When a Pb atom occupying a Sn lattice site (Pb(Sn)) in stannite SnCdAg2S4 (1/4 substitution) is calculated with r²SCAN, the lattice constant a is 5.759 Å, the length of lattice vector c is 11.95 Å, the mean dopant–neighbour distance over the 4 closest atoms is 2.534 Å and the relative variation of the volume per atom is 0.762 %. We ran PBEsol on a H atom occupying a N lattice site (H(N)) (next to 2 W and 3 Zr) in WZrN2 (space group P-6m2, #187) (1/16 substitution) and found that its D(E) averaged from about 0.4 eV below to about 0.4 eV above E_F is 0.369 states/eV per atom.